First-principles data

Calculations on a neutral rhodium monovacancy in ScRhIrSi2 [No. 119] (Rh-rich) with r²SCAN yield a defect formation energy of 2.43 eV.
With r²SCAN+rVV10, we obtain for ZrTe$_2$S [P2$_1$/m, monoclinic] an energy per unit area required to peel a layer from the bulk of 21.7 meV/Å^2, a per-atom exfoliation energy of 61 meV/atom, a monolayer DOS at E$_F$ of 0.18 per eV per atom, a monolayer band overlap of 0.42 eV and a single-layer work function Φ of 4.82 eV.
Calculations on O vacancy in Ba5SrO6 [C2/m] (site 8j at 0.24 0.34 0.74) with r²SCAN with HSE06 band edges (remark: further charges may be stable) yield a (+2/+1) level relative to the valence band maximum of 2.49 eV and a (+2/+1) level's depth below the conduction band minimum of 0.99 eV.
With HSE, we obtain for a hafnium–lanthanum defect pair (Hf$_{\mathrm{Al}}$–La$_{\mathrm{Al}}$) in α-alumina [R-3c, rhombohedral] (remark: Hf_Al–La_Al(+3) may not be converged) an E$_b$ (energy cost of separating the pair) for Hf$_{\mathrm{Al}}$ (q = +1) + La$_{\mathrm{Al}}$ (q = +2) -> (Hf$_{\mathrm{Al}}$-La$_{\mathrm{Al}}$) (q = +3) of -0.21 eV.